Calculated properties

* alpha-quartz SiO2, complex formed by a Zr atom occupying a Si lattice site and an O interstitial, in its lowest form at each charge: hybrid DFT (HSE06) (remark: the supercell may bias an open shell's anisotropy; depends on the cell's size; it may have changed its form; not checked against measurements) Fermi level above EV at which the stable charge state changes between -1 and -2, with +2% biaxial strain in the (001) plane 3.899 eV
* corundum (Al2O3), complex formed by a C atom occupying an Al lattice site and an Y atom occupying an Al lattice site, in its lowest form at each charge: hybrid DFT (HSE06) (remark: the supercell may bias an open shell's anisotropy; a charge isn't stable at this strain; not checked against measurements) Fermi level above EV at which the stable charge state changes between 0 and -1, with +2% biaxial strain in the (001) plane 4.578 eV